DFT results

compound; symmetry; case; method; remark; result
o-hafnia; Pca21; substitutional Re on the Hf site (Re(Hf)), atoms exchanged with reservoirs of the pure elements; HSE06; "a hybrid suits this metal reservoir poorly; not checked against measurements"; "formation energy with Fermi level in mid gap 7.77 eV; most stable charge with Fermi level in mid gap 1 e; formation energy with Fermi level at valence band top (charge +3) 1.41 eV; formation energy with Fermi level at valence band top (charge +2) 2.90 eV; formation energy with Fermi level at valence band top (charge +1) 4.74 eV; formation energy with Fermi level at valence band top (charge 0) 7.80 eV"
hexagonal lanthana; -; substitutional Si on the O site (Si(O)), on the 2d site with 4 La + 3 O neighbours at a mean 2.60 Å, with the pure elements as reservoirs; r²SCAN with HSE06 band edges; "an unsure finite-size correction; not checked against measurements"; "formation energy with Fermi level in mid gap 4.26 eV; most stable charge with Fermi level in mid gap 6 e"
anatase titanium dioxide; I41/amd; substitutional Fe on the Ti site (Fe(Ti)), atoms exchanged with reservoirs of the pure elements; rev-vdW-DF2 with HSE06 band edges; not checked against measurements; "formation energy with Fermi level in mid gap 6.51 eV; most stable charge with Fermi level in mid gap 0.00 e"
GeSi3; P-4m2; Sn on Ge's site, an ordered alloy, with the pure elements as reservoirs; r²SCAN with HSE06 band edges; not checked against measurements; "formation energy with Fermi level in mid gap 0.58 eV; most stable charge with Fermi level in mid gap 0.00 e"
B-niobium(V) oxide; -; substitutional C on the Nb site (C(Nb)), atoms exchanged with reservoirs of the pure elements; HSE06; "a hybrid suits this metal reservoir poorly; not checked against measurements"; "formation energy with Fermi level in mid gap 7.44 eV; most stable charge with Fermi level in mid gap -1 e; formation energy with Fermi level at valence band top (charge +3) 2.55 eV; formation energy with Fermi level at valence band top (charge -1) 9.53 eV"
bixbyite yttria; -; substitutional Ce on the Y site (Ce(Y)), site 8a, first shell 6 × O at 2.28 Å on average, μ_i = μ_i(elemental); r²SCAN with HSE06 band edges; not checked against measurements; "formation energy with Fermi level in mid gap 0.05 eV; most stable charge with Fermi level in mid gap 1 e"
aluminum nitride (AlN); -; substitutional C on the Al site (C(Al)), atoms exchanged with reservoirs of the pure elements; rev-vdW-DF2 with HSE06 band edges; not checked against measurements; "formation energy with Fermi level in mid gap 6.34 eV; most stable charge with Fermi level in mid gap 1 e"
tungstenite (tungsten disulfide); P63/mmc; substitutional Y on the W site (Y(W)), atoms exchanged with reservoirs of the pure elements; HSE06; "a hybrid suits this metal reservoir poorly; not checked against measurements"; "formation energy with Fermi level in mid gap 0.17 eV; most stable charge with Fermi level in mid gap -1 e; formation energy with Fermi level at valence band top (charge -1) 0.97 eV; formation energy with Fermi level at valence band top (charge -2) 1.92 eV"
indium phosphide (InP); -; substitutional Ti on the In site (Ti(In)), atoms exchanged with reservoirs of the pure elements; rev-vdW-DF2 with HSE06 band edges; not checked against measurements; "formation energy with Fermi level in mid gap -0.36 eV; most stable charge with Fermi level in mid gap 1 e"
ZrSiO4; I41/amd; As on O's site, with the pure elements as reservoirs; r²SCAN with HSE06 band edges; not checked against measurements; "formation energy with Fermi level in mid gap 9.65 eV; most stable charge with Fermi level in mid gap 1 e"
α-silicon nitride; -; substitutional Bi on the Si site (Bi(Si)), Wyckoff 6c, CN = 4 (N), d_avg = 1.74 Å, μ_i = μ_i(elemental phase); r²SCAN with HSE06 band edges; "not converged with the cell's size; not checked against measurements"; "formation energy with Fermi level in mid gap 7.25 eV; most stable charge with Fermi level in mid gap -1 e"
alpha-TeO2; P41212; B on Te's site, with the pure elements as reservoirs; rev-vdW-DF2 with HSE06 band edges; not checked against measurements; "formation energy with Fermi level in mid gap -2.29 eV; most stable charge with Fermi level in mid gap -1 e"
boron carbide (B4C); Cm; substitutional O on the C site (O(C)), site 2a, first shell 4 × B at 1.56 Å on average, μ_i = μ_i(elemental); HSE06; not checked against measurements; "formation energy with Fermi level in mid gap -1.52 eV; most stable charge with Fermi level in mid gap 0.00 e; formation energy with Fermi level at valence band top (charge +2) -2.33 eV; formation energy with Fermi level at valence band top (charge 0) -1.52 eV"
Al7BN8; Cm; La on B's site, an ordered alloy, with the pure elements as reservoirs; rev-vdW-DF2 with HSE06 band edges; "not converged with the cell's size; not checked against measurements"; "formation energy with Fermi level in mid gap -0.32 eV; most stable charge with Fermi level in mid gap 0.00 e"
sapphire (aluminum oxide); -; Cu interstitial (Cu(i)), atoms exchanged with reservoirs of the pure elements; HSE06; "a lower state may be missing; not checked against measurements"; "formation energy with Fermi level in mid gap 5.56 eV; most stable charge with Fermi level in mid gap 1 e; formation energy with Fermi level at valence band top (charge +3) -2.01 eV; formation energy with Fermi level at valence band top (charge +2) -1.26 eV; formation energy with Fermi level at valence band top (charge +1) 1.51 eV; formation energy with Fermi level at valence band top (charge -1) 15.95 eV"
Al7ScN8; Cm; substitutional C on the Al site (C(Al)), ordered alloy, Wyckoff position 2a, coordinated by 4 N at an average distance of 1.91 Å, chemical potentials referenced to the elemental phases; rev-vdW-DF2 with HSE06 band edges; not checked against measurements; "formation energy with Fermi level in mid gap 6.16 eV; most stable charge with Fermi level in mid gap 1 e"